DFT results

| Compound | Space group | Method | Volume [Å^3/atom] |
|---|---|---|---|
| Sc2NiGe | P21/m, no. 11 | DFT-r2SCAN | 17.8 |
| C10H10F3NO7 | P-1, no. 2 | r2SCAN+rVV10 | 9.0 |
| GdCr2Si2 | I4/mmm, no. 139 | DFT-r2SCAN | 17.2 |
| Y2Ni3Si | P63/mmc, no. 194 | DFT-r2SCAN | 15.5 |
| SmRh3 | P63/mmc, no. 194 | DFT-r2SCAN | 17.4 |
| Ca2HfZrAs4 | P2/m | DFT-r2SCAN | 22.9 |
| CsKReS4 | P21/m | r2SCAN+rVV10 | 29.5 |
| La4P3Cl | Cmmm, no. 65 | r2SCAN+rVV10 | 27.0 |